Simulation summary

At the GFN1-xTB (tight binding) level, ordered Sn$_{0.5}$Ge$_{0.5}$ [F$\bar{4}$3m, cubic] shows an isotropic shear modulus μ (Hill approximation) of 22.25 GPa, a Hill Young's modulus E$_H$ of 59.92 GPa, an elastic stiffness constant C$_{11}$ of 86.25 GPa, an elastic stiffness constant C$_{12}$ of 54.35 GPa and an elastic stiffness constant C$_{44}$ of 27.81 GPa.
According to DFT (PBEsol), ordered AlAs$_{0.5}$Sb$_{0.5}$ [F$\bar{4}$3m, cubic] (-1.5% (001) biaxial strain, out-of-plane dimension fixed) has a computed electronic band gap of 0.51 eV.
According to DFT-LDA, Ta4FeTe4Se4 [F-43m] (remark: not the ground state) has a net spin moment of 0.31 Bohr magnetons per atom.
According to DFT (PBEsol), NiSi [Fm-3m] has a near-Fermi-level density of states (DOS, window half-width ≈ 0.2 eV) of 0.568 states/eV per atom, an average Fermi velocity of 8.158 10⁵ m/s and a total energy with respect to the P213 structure of 469.1 meV atom⁻¹.
At the HSE06@PBE level, ordered Na$_{0.5}$Li$_{0.5}$AgIn$_2$S$_4$ [C2, monoclinic] shows a computed direct band gap of 2.202 eV.
According to DFT (PBE), Ba$_2$OS [P3m1, trigonal] has a computed electronic band gap of 2.31 eV.
According to PBE+D3(BJ), ordered In$_{0.25}$Ga$_{0.75}$Te$_{0.25}$Se$_{0.75}$ [P3m1, trigonal] has an incompressibility of 28 GPa.
At the rev-vdW-DF2 level, ordered W$_{0.5}$Mo$_{0.5}$ [Cmmm, orthorhombic] shows a near-Fermi-level density of states (DOS, window half-width ≈ 0.2 eV) of 0.539 states/eV per atom.
According to PET-OMAD-S (machine-learned potential), ordered Zr$_{0.5}$Ti$_{0.5}$N [P$\bar{6}$m2, hexagonal] (under biaxial strain of -0.75% in the (0001) plane) (remark: without LO-TO splitting) has a highest Γ-point phonon frequency of 676 cm-1.
At the DFT (PBEsol) level, Pb$_2$SrP$_2$O$_8$ [R$\bar{3}$m, rhombohedral] (lattice fixed to that of Ba$_2$SrP$_2$O$_8$) shows an effective mass of electrons of 0.60 mₑ.
At the PET-OMat-S (machine-learned potential) level, ordered Ga$_{0.75}$Al$_{0.25}$P$_{0.875}$As$_{0.125}$ [P3m1, trigonal] shows a ΔH$_f$ of -0.45 eV atom⁻¹.
At the DFT (PBEsol) level, ordered In$_{0.75}$Ga$_{0.25}$P [Cmmm, orthorhombic] shows a ΔH$_f$ of -0.02 eV atom⁻¹.